Calculated properties

formula, space group, case, method, substitutional energy [eV]
Ni3PtSi4, P2_1/m, "Sn on the Si site (Sn_Si) (next to 6 Ni and 2 Si), 1-in-16 replacement", DFT (r2SCAN), 1.0